DFT results

Within transition-state theory on r2SCAN+rVV10, the reaction HexSH → C6H13S* + H* (HexSH = hexanethiol) on clean Ru(0001) surface (surface cell area 1.01 nm², p = 10 Pa) (remark: this method missed its lab check on sticking probabilities; an upper limit; no saddle was found) is found to have a log10 of the net rate per site in s⁻¹, ignoring competing reactions (150 °C) of 4.4, a log10 of the net rate per site in s⁻¹, ignoring competing reactions (250 °C) of 4.3, a log10 of the net rate per site in s⁻¹, ignoring competing reactions (350 °C) of 4.3 and a log10 of the net rate per site in s⁻¹, ignoring competing reactions (450 °C) of 4.3.
Within r2SCAN+rVV10, PH3 on bare h-La2O3(0001) (molecular adsorption, coverage 0.83 nm⁻²) is found to have a net Bader charge on the adsorbate of 0.01 e and a vacuum level shift on adsorption of -0.22 eV.